Li2CaSiSe4 (I-42m) was studied in r2SCAN + SOC, where its r2SCAN gap with SOC equals 2.25 eV.
Within r2SCAN shifted to the HSE06 gap, Nd6O12Tc (R-3, No. 148) (remark: 4f levels left out) is found to have a computed energy difference ΔE (absorption onset minus band gap) of 0.06 eV, a direct-transition absorption onset at α = 10 × 10⁴ cm⁻¹ of 3.16 eV, a 589 nm absorption coefficient due to k-conserving transitions of 0.00 per μm and an ideal solar cell efficiency for a 0.5 μm thick absorber with direct absorption only of 12.1 %.
Ni2Ti2Zr (P4/mbm, No. 127) was studied in r²SCAN, where its orbital-resolved DOS at E_F for Zr 4d (eV⁻¹ per Zr atom) equals 0.92, its orbital-resolved DOS at E_F for Ti 3d (eV⁻¹ per Ti atom) equals 0.99 and its orbital-resolved DOS at E_F for Ni 3d (eV⁻¹ per Ni atom) equals 0.39.
Mg3Pt2 (P-3m1) was studied in r²SCAN, where its optical reflectivity R at 450 nm equals 61 %, its optical reflectivity R at 550 nm equals 58 %, its optical reflectivity R at 633 nm equals 60 % and its optical reflectivity R at 650 nm equals 61 %.
BaNiSi (P4/nmm, No. 129) was studied in r2SCAN+rVV10, where its abs. cross section per particle volume (small sphere in water, 400–700 nm) equals 31 μm²/μm³ and its abs. cross section per particle volume (small sphere in water, 700–1350 nm) equals 9.5 μm²/μm³.
hexagonal Laves phase HoMg2 was studied in r²SCAN, where its shortest Mg–Mg distance equals 2.93 Å and its d_NN(Ho–Mg) equals 3.51 Å.
Within r²SCAN, CScTeY (P-3m1, No. 164) is found to have a computed E_gap of 0.0 eV.
Within r²SCAN, CuGa2Sc3 (P4/mmm, No. 123) is found to have a Ga quadrupolar coupling magnitude of 17.8 MHz and a highest zero-field quadrupole resonance frequency of the Ga nuclei of 8.88 MHz.
Within r²SCAN, PtRuSn2Ta2 (I-42d, No. 122) is found to have a 5s-projected electron count per Sn site in the occupied bands of 1.3, a normalized first moment of the occupied Sn 5s projected density of states about the VBM of -7.78 eV, a 5p-projected electron count per Sn site in the occupied bands of 3.0 and a normalized first moment of the occupied Sn 5p projected density of states about the VBM of -2.88 eV.
Within r²SCAN, Ag2GaMg (P4/mmm, No. 123) is found to have a CIELAB lightness of 90, an a* value of 1, a yellowness (b*) of 13 and a C* of 13.
Within r2SCAN+rVV10, CuPSe4Tl2 (I-4, No. 82) is found to have a ΔE_hull of 42 meV atom⁻¹, a cohesive energy of 3.20 eV/atom, a calculated density of 6.53 g/cm3 and a formation energy per atom including spin-orbit coupling of -0.260 eV/atom.
Cu2In3NiSc2Zr (Amm2, No. 38) was studied in r²SCAN, where its 3d-projected electron count per Cu site in the occupied bands equals 9.7, its Cu 3d-band center vs. E_F (occupied states) equals -3.39 eV, its 5s-projected electron count per In site in the occupied bands equals 1.2, its In 5s-band center vs. E_F (occupied states) equals -6.10 eV, its 5p-projected electron count per In site in the occupied bands equals 2.6 and its In 5p-band center vs. E_F (occupied states) equals -2.72 eV.
AlGaMgO4 (Imma, No. 74) was studied in r²SCAN, where its average volume per atom equals 10 A^3/atom.
CuSe5Y6 (C2/m, No. 12) was studied in r²SCAN, where its mean Y Bader volume equals 16.3 Å3, its mean Cu Bader volume equals 31.6 Å3 and its mean Se Bader volume equals 31.9 Å3.
Within r2SCAN+rVV10, BaSb2Zr (R-3m, No. 166) is found to have a V_zz at the Ba nucleus of -3.04 ×10²¹ V/m², an electric field gradient asymmetry η at the barium nucleus of 0.00, a Ba quadrupolar coupling magnitude of 17.3 MHz, a highest zero-field quadrupole resonance frequency of the Ba nuclei of 8.67 MHz, a V_zz at the Zr nucleus of -2.35 ×10²¹ V/m² and an electric field gradient asymmetry η at the zirconium nucleus of 0.00.
F12Na6Tl (R-3, No. 148) was studied in r2SCAN shifted to the HSE06 gap, where its direct-transition absorption onset at α = 1 × 10⁴ cm⁻¹ equals 3.62 eV, its computed energy difference ΔE (absorption onset minus band gap) equals 0.85 eV, its direct-transition absorption onset at α = 10 × 10⁴ cm⁻¹ equals 4.01 eV, its 589 nm absorption coefficient due to k-conserving transitions equals 0.00 per μm and its ideal solar cell efficiency for a 0.5 μm thick absorber with direct absorption only equals 1.5 %.
Within r2SCAN+rVV10, Sn6PSe3S2 (C2/m) is found to have an avg. Bader charge (Sn) of 0.95 e, an avg. Bader charge (P) of -1.03 e, an avg. Bader charge (Se) of -0.88 e and an avg. Bader charge (S) of -1.02 e.
Within r²SCAN, Ge2Ir3Y (P6/mmm, No. 191) is found to have a N(E_F) including spin-orbit coupling of 0.25 per eV per atom.
Within r²SCAN, HfRuGa (P-62m) is found to have a resistivity × MFP, worst axis of 16.5 ×10⁻¹⁶ Ω m².
Within r²SCAN, Zr2CoRh (P21/m) is found to have a d_NN(Zr–Co) of 2.60 Å and a d_NN(Zr–Rh) of 2.63 Å.
Within r²SCAN, BaGeIrSn2 (I4mm, No. 107) is found to have a real part ε_1 of the complex permittivity for 633 nm light of -0.95 and an optical dielectric constant (imaginary part, 633 nm) of 17.
Within r²SCAN, Rh7Sb (Fm-3m, No. 225) is found to have an enthalpy of formation of -0.1 eV/atom.
Within r²SCAN, AlAu3Sc (C2/m, No. 12) is found to have a V_zz at the Sc nucleus of -1.06 ×10²¹ V/m², an electric field gradient asymmetry η at the scandium nucleus of 0.38, a Sc quadrupolar coupling magnitude of 5.64 MHz, a highest zero-field quadrupole resonance frequency of the Sc nuclei of 1.19 MHz, a V_zz at the Al nucleus of -1.25 ×10²¹ V/m² and an electric field gradient asymmetry η at the aluminum nucleus of 0.46.
AgKO8S2 (P-1, No. 2) was studied in r2SCAN + SOC, where its spin splitting ΔE_VB equals 0.00 meV, its k-linear spin-splitting coefficient of the valence band equals 0.00 eV Å, its conduction band spin-splitting energy equals 0.00 meV and its spin-splitting parameter α of the conduction band equals 0.00 eV Å.